Computed values

Crystal & Space group & System & Functional & Remark & Result \\
\hline
B1 MgO & - & gold at an interstitial site & G0W0@r2SCAN + r2SCAN relaxation energies & a lower state may be missing; spin-orbit coupling matters here, and is left out; less sure for a partly filled d or f shell; an unsure finite-size correction; the host's gap may be too narrow; not converged with the cell's size; not checked against measurements & (3+/2+) charge transition level above the VBM 1.24 eV; (2+/1+) charge transition level above the VBM 1.39 eV \\
zinc blende SiC & - & rhodium-for-silicon substitution, lowest-energy structure taken separately for each charge & DFT-HSE06 & the spin is unsure; not checked against measurements & (0/1-) charge transition level above the VBM 2.20 eV; linear pressure coefficient of ε(0/-1) − E_VBM 7 meV/GPa; pressure coefficient of the (0/-1) transition level relative to the conduction band, as depth below the CBM -9 meV/GPa \\
copper interstitial in amorphous SrTiO3 & - & mean over the most stable site of each cell & HSE06 on r2SCAN geometries & not checked against measurements; a learned potential made the glass & (2+/1+) charge transition level above the VBM 2.24 eV \\
InGaZnO4 & P2/m, No. 10 & rhenium-for-gallium substitution, ordered cation arrangement, net magnetization 1 μB (q = +3), 2 μB (q = +2) & DFT-HSE06 & - & (3+/2+) charge transition level above the VBM 1.17 eV; (3+/2+) charge transition level below the CBM 1.85 eV \\
lateral S divacancy within one S sublayer of suspended monolayer GaS & - & - & DFT-HSE06 & such values missed their lab check & (0/1-) charge transition level above the VBM 2.01 eV; (0/1-) charge transition level below the CBM 1.23 eV; (0/-1) charge transition level relative to the vacuum level -4.77 eV; (1-/2-) charge transition level above the VBM 2.99 eV; (1-/2-) charge transition level below the CBM 0.25 eV; (-1/-2) charge transition level relative to the vacuum level -3.79 eV \\
free-standing 2H-MoTe2 monolayer with an adsorbed Se atom & - & - & DFT-HSE06 & the defect holds the carrier little better than the perfect sheet does; a charge is only barely stable; such values missed their lab check & (0/1-) charge transition level above the VBM 1.50 eV; (0/1-) charge transition level below the CBM 0.06 eV; (0/-1) charge transition level relative to the vacuum level -3.71 eV \\
interstitial O in amorphous In-Ga-Zn oxide (In:Ga:Zn = 5:1:3) & - & at a site where it rests at charge 0 as a peroxide ion, with O bonded to Zn at 2.03 Å, In at 2.18 Å, In at 2.65 Å, and O bonded to In at 2.10 Å, In at 2.16 Å & DFT-HSE06 & a learned potential made the glass; not checked against measurements, and a related check on crystals missed; one site in one model & (0/2-) charge transition level above the VBM 1.61 eV \\
tetragonal BaTiO3 & P4mm & interstitial Ni & G0W0@r2SCAN + r2SCAN relaxation energies & the perfect host is probably unstable at 0 K; a lower state may be missing; less sure for a partly filled d or f shell; the host's gap is unsure; not converged with the cell's size; not checked against measurements & (3+/2+) charge transition level above the VBM 0.60 eV \\
Te interstitial impurity inside a free-standing trigonal-prismatic (2H) WTe2 monolayer & - & - & DFT-HSE06 & such values missed their lab check & (2+/1+) charge transition level above the VBM -0.15 eV; (2+/1+) charge transition level below the CBM 1.68 eV; (+2/+1) charge transition level relative to the vacuum level -5.15 eV \\
tungstenite (WS2) & P63/mmc, No. 194 & phosphorus-for-sulfur substitution & r2SCAN+rVV10 with HSE06 band edges + a hydrogenic model with r2SCAN's band mass & this method missed its lab check & (0/1-) charge transition level above the VBM 0.09 eV; (0/1-) charge transition level below the CBM 1.49 eV \\
cubic Y2O3 & Ia-3 & interstitial Cl & r2SCAN with HSE06 band edges + a polaron self-interaction correction & a lower state may be missing; the guest may have taken a host atom's site; a charge may not be stable; the host's gap may be too narrow; the carriers probably lie mostly on the host's atoms & (0/1-) charge transition level above the VBM 1.68 eV; (0/1-) charge transition level below the CBM 3.97 eV \\
GeAsSe & Pnna, No. 52 & oxygen at an interstitial site & DFT-HSE06 & a lower state may be missing; a charge may not be stable; this method missed its lab check & (0/2-) charge transition level above the VBM 2.06 eV; (0/2-) charge transition level below the CBM 0.25 eV \\
zinc blende InAs & F-43m, No. 216 & chlorine at an interstitial site & HSE06 + a hydrogenic model with r2SCAN's band mass & a lower state may be missing; spin-orbit coupling matters here, and is left out; this method missed its lab check & (1+/0) charge transition level above the VBM 0.43 eV; (1+/0) charge transition level below the CBM 0.00 eV \\
beta-Si3N4 & - & rhodium-for-silicon substitution, net magnetization 0 μB (q = +1), 1 μB (q = 0) & DFT-HSE06 & - & (1+/0) charge transition level above the VBM 1.10 eV; (1+/0) charge transition level below the CBM 4.67 eV \\
alpha-quartz GeO2 & P3121 & Fe on Ge's site & r2SCAN with HSE06 band edges & less sure for a partly filled d or f shell; the carriers may be the host's own; a charge may not be stable; the host's gap may be too narrow; this method missed its lab check & (2+/1+) charge transition level above the VBM 0.49 eV; (2+/1+) charge transition level below the CBM 4.99 eV \\
ordered InAs0.25P0.75 & P-43m, No. 215 & magnesium at an interstitial site, atomically ordered alloy & HSE06 + a hydrogenic model with r2SCAN's band mass & a lower state may be missing; this method missed its lab check & (2+/1+) charge transition level above the VBM 1.12 eV; (2+/1+) charge transition level below the CBM 0.03 eV; (1+/0) charge transition level above the VBM 1.15 eV; (1+/0) charge transition level below the CBM 0.00 eV \\